First-principles data

crystal; symmetry; functional; result
NOSb2Sr6; Fm-3m; r²SCAN+rVV10; states at Fermi level with spin-orbit coupling 0.22 per eV per atom
CoIn2La6Pt; P-1; r2SCAN; states at Fermi level with spin-orbit coupling 0.77 per eV per atom
MoPt2Rh; Pmm2; r2SCAN; states at Fermi level with spin-orbit coupling 0.76 per eV per atom
AgO2Ra; P4/mmm; r2SCAN; states at Fermi level with spin-orbit coupling 0.16 per eV per atom
Cu3STe; P2_1/m; r²SCAN+rVV10; states at Fermi level with spin-orbit coupling 0.55 per eV per atom
IrMgRhV; F-43m; r2SCAN; "states at Fermi level with spin-orbit coupling 0.82 per eV per atom; cohesive energy with spin-orbit coupling 4.97 eV/atom"
Sc2Au3; I4/mmm; r2SCAN; states at Fermi level with spin-orbit coupling 0.43 per eV per atom
AgAu2Zn; Cmmm; r2SCAN; states at Fermi level with spin-orbit coupling 0.27 per eV per atom
Sr2FeIr2; Immm; r2SCAN; states at Fermi level with spin-orbit coupling 0.55 per eV per atom
Al9Hf2Sc; P4/mmm; r2SCAN; "states at Fermi level with spin-orbit coupling 0.33 per eV per atom; cohesive energy with spin-orbit coupling 4.47 eV/atom"
Ba2Sr5Bi3P2; I4/mmm; r²SCAN+rVV10; states at Fermi level with spin-orbit coupling 0.35 per eV per atom
BiCsKO3; C2/c; r2SCAN; states at Fermi level with spin-orbit coupling 0.18 per eV per atom
Pd2RhTe6; C2/m; r²SCAN+rVV10; states at Fermi level with spin-orbit coupling 0.39 per eV per atom
Hf6PdAs2; P-62m; r2SCAN; states at Fermi level with spin-orbit coupling 0.54 per eV per atom
BiSTi2; R3m; r2SCAN; states at Fermi level with spin-orbit coupling 0.78 per eV per atom
S8SrTa4; P-1; r²SCAN+rVV10; states at Fermi level with spin-orbit coupling 0.37 per eV per atom
Ba2Bi2Pt; C2/m; r²SCAN+rVV10; states at Fermi level with spin-orbit coupling 0.58 per eV per atom
Au6Hf2In; C2/m; r2SCAN; states at Fermi level with spin-orbit coupling 0.24 per eV per atom
Ca5Au4Ga; P4/mmm; r2SCAN; states at Fermi level with spin-orbit coupling 0.60 per eV per atom
FePt3Si4Y2; P-4m2; r2SCAN; "states at Fermi level with spin-orbit coupling 0.42 per eV per atom; cohesive energy with spin-orbit coupling 5.70 eV/atom"
Ag2Sb4Sr3; C2/m; r²SCAN+rVV10; states at Fermi level with spin-orbit coupling 0.06 per eV per atom
ScHfRh2; P4/mmm; r2SCAN; "states at Fermi level with spin-orbit coupling 0.74 per eV per atom; cohesive energy with spin-orbit coupling 6.13 eV/atom"
In3Ir2Sr4; C2/m; r2SCAN; states at Fermi level with spin-orbit coupling 0.57 per eV per atom
AuLa3Mg3Pt2; P-62m; r2SCAN; states at Fermi level with spin-orbit coupling 0.75 per eV per atom
NiRhCm2O6; P21/c; r²SCAN+U; states at Fermi level with spin-orbit coupling 0.51 per eV per atom
HfMnAl5; P4/mmm; r2SCAN; "states at Fermi level with spin-orbit coupling 0.27 per eV per atom; cohesive energy with spin-orbit coupling 4.18 eV/atom"
Ge3Pt4Sr2Zn; P-4m2; r2SCAN; states at Fermi level with spin-orbit coupling 0.50 per eV per atom
Ag4Au2Ba3; C2/m; r2SCAN; states at Fermi level with spin-orbit coupling 0.34 per eV per atom
AgAu4Ba2In3; P-4m2; r2SCAN; states at Fermi level with spin-orbit coupling 0.50 per eV per atom
Au3Sr2Zn2; Cmcm; r2SCAN; states at Fermi level with spin-orbit coupling 0.38 per eV per atom
Ca2IrZn6; P-3m1; r2SCAN; "states at Fermi level with spin-orbit coupling 0.34 per eV per atom; cohesive energy with spin-orbit coupling 2.48 eV/atom"
Sc6SnSe4; Cmcm; r2SCAN; states at Fermi level with spin-orbit coupling 0.64 per eV per atom